First-principles data

Compound & Symmetry & Method & Theoretical electronic band gap [eV] \\
\hline
Br$_3$Cl$_7$OW$_6$ & R32 & HSE06 & 3.6 \\
GeH$_2$O$_6$V$_2$ & Pnma & r2SCAN+U & 1.5 \\